{"compound": "Ta5Mo4Co", "space_group": "P4/mmm, no. 123", "system": "(001) facet", "method": "RPBE", "RPBE ΔE_ads(*O) [eV]": -1.741}
{"compound": "NdIr2B2", "space_group": "Fddd, no. 70", "system": "(111) facet", "method": "RPBE", "RPBE ΔE_ads(*O) [eV]": -1.655, "energy of adsorption of OOH (GGA-RPBE) [eV]": 2.09, "RPBE adsorption energy of O relative to that of OOH [eV]": -3.75}
{"compound": "ThSiS", "space_group": "I4/mmm", "system": "(001) surface, slab: large", "method": "RPBE", "RPBE ΔE_ads(*O) [eV]": 1.286}
{"compound": "Th2Cu2Sn", "space_group": "Cmmm", "system": "(010) surface", "method": "RPBE", "RPBE ΔE_ads(*O) [eV]": -2.29, "energy of adsorption of CO (GGA-RPBE) [eV]": -1.67, "RPBE adsorption energy of O relative to that of CO [eV]": -0.62}
{"compound": "ThAs", "space_group": "Fm-3m", "system": "(100) surface, slab: large", "method": "RPBE", "RPBE ΔE_ads(*O) [eV]": -1.109}
{"compound": "FeCo14Ge", "space_group": "P4/mmm", "system": "(101) surface", "method": "RPBE", "RPBE ΔE_ads(*O) [eV]": -0.154}
{"compound": "CePdSn", "space_group": "P-62m, no. 189", "system": "(11-21) facet", "method": "RPBE", "RPBE ΔE_ads(*O) [eV]": -1.93, "energy of adsorption of CO (GGA-RPBE) [eV]": -1.02, "RPBE adsorption energy of O relative to that of CO [eV]": -0.908}
{"compound": "Sc3Au2In3", "space_group": "P-62m, no. 189", "system": "(10-10) facet", "method": "RPBE", "RPBE ΔE_ads(*O) [eV]": -2.51, "energy of adsorption of OH (GGA-RPBE) [eV]": -2.11, "RPBE adsorption energy of O relative to that of OH [eV]": -0.40}